compound & space group & system & functional & remark & result \\
\hline
bare Ta(110) & - & C atom (in CH3; bonded to 3 H, and to 3 Ta of the surface) of reacted Pt(MeCp)Me3 (split into C8H13Pt (on Ta) and CH3 (on Ta)), coverage 0.81 per nm² & RPBE ΔSCF on r2SCAN+rVV10 geometries & its lab check passed, but had no case like this; other products may be lower & C 1s core-level binding energy relative to E$_{F}$ (calibrated against one experimental peak) 284.04 eV \\
amorphous SiO$_{2}$ with a surface OH density of 4.1 nm⁻² & - & loss peak (mostly the antisymmetric C-H stretch of CH3 bonded to C) in the infrared difference spectrum (after less before, reacting groups only, field normal to the surface, 20 cm-1 line width) of the step O-H* + O-Si(nPr)Cl2* → (O)2Si(nPr)Cl* + HCl (earlier: Si(nPr)Cl3 binds at O-H and loses Cl as HCl), 1.5 nm² cell & r2SCAN+rVV10 & such values missed their lab check in r2SCAN+rVV10; one small patch, and a learned potential made the glass; the product may have lower forms & harmonic vibrational frequency 3097 cm^-1 \\
attack of HF(aq) that breaks the Si–N bond of SiF$_{3}$-N(SiH$_{3}$)$_{2}$ (a cluster representing silicon nitride) & - & 4 further explicit waters, etchant at 1 mol/L, associative path & PBE0-D3(BJ)/SMD//B3LYP-D4 & this method missed its lab check & G$_{rel}$ of the 4th TS (Si–N bond-breaking step, 25 °C, separated reactants as reference) -9.8 kJ/mol; Gibbs free energy of the product complex relative to the separated reactants at 25 °C -22.5 kJ/mol \\
zinc-blende GaP & F-43m & vacancy of Ga next to interstitial H, charge -2, C3v symmetry, local vibrational mode: the highest of 3, mainly a stretch of P-H & r2SCAN meta-GGA & - & deuterium isotopic shift Δν in the harmonic approximation (D substituted for the defect H) -657.5 cm^-1; H/D wavenumber ratio in the harmonic approximation on deuteration of the defect 1.392 \\